Computed values

non-crystalline In–Ga–Zn oxide with [In]:[Ga]:[Zn] = 1:2:1, Zn atom (bonded to 4 O; 2.55 Å from the defect) at interstitial H (charge +1; as a hydroxyl; nearest metals Ga at 2.4 Å, Zn at 2.6 Å, Ga at 2.7 Å, Ga at 3.3 Å and In at 3.4 Å) by r2SCAN (remark: such values missed their lab check; a learned potential made the glass) -> C_Q(⁶⁷Zn) -10.2 MHz, EFG asymmetry parameter η 0.40
Si0.5Ge0.5(100)-(2×1), with one F on each dimer atom, etch step (*Ge)GeF3 → *GeF + GeF2(g) (GeF2 leaving; once the site has reacted with 2 F2), cell area 1.22 nm² by transition-state theory on RPBE//r²SCAN+rVV10 (remark: r2SCAN+rVV10 missed its lab check on barriers; one random arrangement of the alloy; other bonds change too) -> log10(k/s⁻¹) for barrier crossing at 25 °C 0.2, log10(k/s⁻¹) for barrier crossing at 250 °C 5.9, log10(k/s⁻¹) for barrier crossing at 600 °C 9.0